At the r2SCAN meta-GGA level, VS (Pmmn) shows a shear modulus of 62 GPa and a Young's modulus of 151 GPa.
According to r2SCAN meta-GGA, Li2B2Se5 (C2/c) has a shear modulus of 32 GPa and a Young's modulus of 78 GPa.
At the r2SCAN meta-GGA level, Ge2ON2 (Cmc21) shows a shear modulus of 66 GPa and a Young's modulus of 157 GPa.
According to r2SCAN meta-GGA, Li11RhGa4 (P-43m) has a shear modulus of 19.1 GPa and a Young's modulus of 48 GPa.